AlGaSn2Te2 (P2/m)
functional: r2SCAN+D3(BJ)
density of states within about 0.4 eV of the Fermi level: 0.084 states/eV per atom
shear modulus (Hill average): 15.03 GPa
Young's modulus (Hill average): 37.98 GPa
highest zone-centre vibration of the computed cell: 336.0 cm⁻¹
energy of mixing from GaSnTe and AlSnTe in the R-3m structure: -2.541 meV/atom
Poisson's ratio (Hill average): 0.264

MgSr$_{2}$PoO$_{6}$ (C2/m, #12), neutral polonium antisite on the strontium site, 30-atom cell, chemical potentials of the pure elements
functional: r2SCAN+D3(BJ)-ATM
formation energy: 5.61 eV

TiPd2Sn (I4/mmm), (100) surface, 6.4 Å film
functional: HSE
remark: doubtful: it includes the strain energy of another functional's geometry
surface energy: 1.62 J/m²

Hf3AlN (Cmcm)
functional: GGA-PBEsol
volume: 16.3 Å³ per atom

CoRuSc$_{4}$ (I422, #97)
functional: r²SCAN
density of states within about 0.4 eV of the Fermi level: 0.935 states/eV per atom

AuIr$_{2}$Ta$_{2}$ (P4/mbm, #127), neutral vacant gold site, 30-atom cell, chemical potentials of the pure elements
functional: GGA-PBEsol
formation energy: 2.16 eV

Co2Al3 (I4/mmm), Mn substituting for Co, 1 in 10
functional: mBEEF
density of states within about 0.4 eV of the Fermi level: 0.258 states/eV per atom
spin polarisation near the Fermi level: 29.49 %
net spin moment of the cell: 9.506 μB
largest spin moment on one atom: 3.215 μB

LaRhSn3 (I4mm), (100) surface, 7.1 Å film
functional: HISS+SOC
work function: 4.19 eV

Ta$_{2}$PtS$_{4}$Se$_{2}$ (C2/m, #12), two-dimensional (2D) nanosheet, 2 ML
functional: r2SCAN+D3(BJ)
cleavage energy: 0.47 J/m²

ordered Sn$_{0.5}$Si$_{2.5}$N$_{4}$ (Pm, #6)
functional: GGA-PBEsol
volume: 11.3 Å³ per atom

WVGe$_{4}$(101) slab (P4/mmm, #123), 9.1 Å thick
functional: r²SCAN
work function: 4.93 eV

W$_{2}$B(101) slab (I4/mcm, #140), 9.0 Å thick
functional: AM05
remark: doubtful: it includes the strain energy of another functional's geometry
surface energy: 3.87 J/m²